Calculated properties

compound  space group  lab value  method  result
YSb3Se6  Pm  -  r²SCAN  ρ_calc 5.24 g/cm^3; energy relative to competing phases 28 meV atom⁻¹; cohesive energy (E_coh) 3.43 eV atom⁻¹
HfTi2GeO8  C2  -  r²SCAN  ρ_calc 6.48 g/cm^3; energy relative to competing phases 52 meV atom⁻¹; cohesive energy (E_coh) 6.55 eV atom⁻¹
Hf6Ni5Sb8  I-4  -  r²SCAN  ρ_calc 10.64 g/cm^3; energy relative to competing phases 73 meV atom⁻¹; cohesive energy (E_coh) 4.87 eV atom⁻¹
ZrSn2O6  P-31m  -  r²SCAN  ρ_calc 6.41 g/cm^3; energy relative to competing phases 99 meV atom⁻¹; cohesive energy (E_coh) 5.64 eV atom⁻¹
zircon-type ScPO4  I41/amd  density 3.7 g/cm³ (tetragonal)  r²SCAN  ρ_calc 3.69 g/cm^3; energy relative to competing phases -151 meV atom⁻¹; cohesive energy (E_coh) 6.29 eV atom⁻¹
IrTeSe  Pnma  -  r²SCAN  ρ_calc 9.75 g/cm^3; energy relative to competing phases 18 meV atom⁻¹; cohesive energy (E_coh) 4.34 eV atom⁻¹
MgBeTe2  P-4m2  -  r²SCAN+rVV10  ρ_calc 4.34 g/cm^3; cohesive energy (E_coh) 3.35 eV atom⁻¹
Ba3InN3  P63/m  -  r²SCAN  ρ_calc 5.59 g/cm^3; energy relative to competing phases 149 meV atom⁻¹; cohesive energy (E_coh) 3.77 eV atom⁻¹